First-principles data

We ran one-shot HSE06 on r²SCAN+rVV10 orbitals and geometries on a free-standing (110) film of 6 cation layers cut from rutile (P42/mnm) TiO2 (2×1 cell, bare) (remark: not checked against measurements; these methods wrongly put other TiO2 phases below rutile) and found that its energy relative to the bulk rutile (P42/mnm) phase is 98.4 meV per cation.